{"formula": "MoCoIr₂", "sg": "Cmcm", "xc": "r²SCAN", "field gradient's asymmetry (Mo)": 0.39}
{"formula": "MgHgSe₂", "sg": "Pmn2₁", "xc": "r2SCAN+rVV10", "quadrupole coupling size (Hg) [MHz]": 12.6, "highest NQR line (Hg) [MHz]": 7.23}
{"formula": "BaCr(PO4)2", "sg": "P-3", "xc": "r2SCAN+SOC", "orbital moments (spins along a, Cr) [μB]": -0.037}
{"formula": "ZrCoAs", "sg": "Pnma", "xc": "r2SCAN+SOC", "orbital moments (spins along b, Co) [μB]": 0.025, "orbital moments (spins along c, Co) [μB]": 0.032}
{"formula": "MnRhSe₂", "sg": "Pmm2", "xc": "r2SCAN+SOC", "orbital moments (spins along c, Mn) [μB]": 0.009, "orbital moments (spins along b, Mn) [μB]": 0.019}
{"formula": "La₄IrZn₃", "sg": "P4/mmm", "xc": "r²SCAN", "volume [Å³/atom]": 25.7}
{"formula": "RbPdTeO₆", "sg": "P312", "xc": "HSE", "computed band gap [eV]": 0.50}
{"formula": "hexagonal antiperovskite Ba₃SbN", "case": "O_{Sb} defect", "xc": "r2SCAN+rVV10 with HSE06 band edges", "remark": "further charges may be stable", "zero phonon line (hole capture at charge 0) [eV]": 0.74, "relaxation energy (hole capture at charge 0) [eV]": 0.31, "emission peak if radiative (hole capture at charge 0) [eV]": 0.43, "emission width at 300 K (hole capture at charge 0) [eV]": 0.31}
{"formula": "ZrRu₂IrB", "sg": "P4/mmm", "xc": "r²SCAN", "field gradient Vzz (B) [×10²¹ V/m²]": -0.13, "quadrupole coupling size (B) [MHz]": 0.129, "highest NQR line (B) [MHz]": 0.064}
{"formula": "lithium hexatitanate (Li₂Ti₆O₁₃)", "sg": "C2/m", "case": "Nb_{Ti} defect, Wyckoff 4i, x = 0.12, y = 0, z = 0.09, growth conditions giving the defect its lowest formation energy", "xc": "r2SCAN with HSE06 band edges", "remark": "further charges may be stable", "formation energy with Fermi level at valence band top (charge +1) [eV]": -3.69}
{"formula": "BaRuOF₄", "sg": "Pbcm", "xc": "r²SCAN", "rms displacement along one axis at 0 K (Ba) [Å]": 0.039, "rms displacement along one axis at 0 K (Ru) [Å]": 0.033, "rms displacement along one axis at 0 K (O) [Å]": 0.058, "rms displacement along one axis at 0 K (F) [Å]": 0.066}
{"formula": "Cu₂GaAlSe₂S₂", "sg": "C2", "xc": "r²SCAN", "rms displacement along one axis at 298 K (Cu) [Å]": 0.123, "rms displacement along one axis at 298 K (Ga) [Å]": 0.093, "rms displacement along one axis at 298 K (Al) [Å]": 0.092, "rms displacement along one axis at 298 K (Se) [Å]": 0.091, "rms displacement along one axis at 298 K (S) [Å]": 0.091}
{"formula": "CrMoO₄F", "sg": "P4/nmm", "xc": "r2SCAN+SOC", "orbital moments (spins along c, Cr) [μB]": -0.028}
{"formula": "Mg₂Pt₅Au", "sg": "Pbam", "xc": "r²SCAN", "field gradient Vzz (Au) [×10²¹ V/m²]": -12.4, "field gradient's asymmetry (Au)": 0.08}
{"formula": "melt-quenched amorphous Si₃₃.₃₃O₆₆.₆₇ (at.%)", "case": "Sr_{Si} defect", "xc": "HSE", "remark": "this method failed its lab check; a learned potential made the glass; HSE06 spreads holes too much in silica", "standard deviation over sites of the transition level above valence band (0/-1) [eV]": 0.26, "standard deviation over sites of the transition level above valence band (0/-2) [eV]": 0.34}
{"formula": "Cs₂IrBr₂F₄", "sg": "I4/mmm", "xc": "r2SCAN+rVV10", "quadrupole coupling size (Ir) [MHz]": 840, "highest NQR line (Ir) [MHz]": 420}
{"formula": "tricalcium tungstate (Ca₃WO₆)", "sg": "P2₁/c", "case": "V_{W} defect, optimal growth conditions for forming the defect", "xc": "r2SCAN with HSE06 band edges", "formation energy with Fermi level at valence band top (charge +3) [eV]": 2.44, "formation energy with Fermi level at valence band top (charge +2) [eV]": 3.79, "formation energy with Fermi level at valence band top (charge +1) [eV]": 6.44, "formation energy with Fermi level at valence band top (charge 0) [eV]": 8.60, "formation energy with Fermi level at valence band top (charge -1) [eV]": 10.36, "formation energy with Fermi level at valence band top (charge -2) [eV]": 12.04}
{"formula": "Cs₂RbZnF₆", "sg": "Fm3̄m", "xc": "HSE", "sizes of the largest moments within atomic spheres (Zn) [μB]": 0.30, "sizes of the largest moments within atomic spheres (F) [μB]": 0.12}
{"formula": "Tl₃BiSb₂Te₆", "sg": "C2/m", "xc": "r2SCAN+rVV10", "field gradient Vzz (Bi) [×10²¹ V/m²]": -1.48, "field gradient's asymmetry (Bi)": 0.16, "quadrupole coupling size (Bi) [MHz]": 15.1, "highest NQR line (Bi) [MHz]": 2.51, "field gradient Vzz (Sb) [×10²¹ V/m²]": -0.71, "field gradient's asymmetry (Sb)": 0.09}
{"formula": "K₂Fe(SeO₄)₂·2H₂O", "sg": "P1̄", "xc": "r2SCAN+U", "energy above hull [meV/atom]": 20}
{"formula": "RuOBrCl", "sg": "Imm2", "xc": "r2SCAN+rVV10", "electrons per atom (filled shells, Cl 3p)": 5.3, "band centre from the valence band top (filled shells, Cl 3p) [eV]": -3.50}
{"formula": "CdZnTe2", "sg": "Cm", "case": "Mn on Zn's site, site 2a at 0.49 0 0.49, in the growth that favours it most", "xc": "r2SCAN+rVV10 with HSE06 band edges", "formation energy with Fermi level at valence band top (charge +1) [eV]": 0.28, "formation energy with Fermi level at valence band top (charge 0) [eV]": 0.00}
{"formula": "Fe₂IrSi", "sg": "Immm", "case": "193Ir Mössbauer spectrum", "xc": "r²SCAN", "quadrupole splitting (Ir) [mm/s]": -1.86, "field gradient Vzz (Ir) [×10²¹ V/m²]": -11.0, "field gradient's asymmetry (Ir)": 0.79}
{"formula": "CaCoO(AsO₄)", "sg": "P2₁2₁2₁", "xc": "r2SCAN+U", "field gradient Vzz (Ca) [×10²¹ V/m²]": -2.81, "field gradient's asymmetry (Ca)": 0.42, "quadrupole coupling size (Ca) [MHz]": 2.77, "highest NQR line (Ca) [MHz]": 0.583, "field gradient Vzz (Co) [×10²¹ V/m²]": 2.74, "field gradient's asymmetry (Co)": 0.41}